- ordered InP0.4As0.6 (space group C2, monoclinic), Te-on-P substitution, 1 in every 6 substituted: PET-MAD-S 1.6 (machine-learned potential) ΔE_sub -0.2 eV
- Ge7C5 (space group Cm, monoclinic), Mn-on-Ge substitution (site 5 of 7), 1 in every 21 substituted: r2SCAN meta-GGA (remark: doubtful) ΔE_sub 0.1 eV
- Ni3In (space group P63/mmc), Pb substituting for In, 1 in 6: GGA-PBEsol ΔE_sub 0.7 eV
- TaW2 (space group I4/mmm, tetragonal), Ti-on-W substitution, 1 in every 18 substituted: GGA-PBEsol ΔE_sub 0.4 eV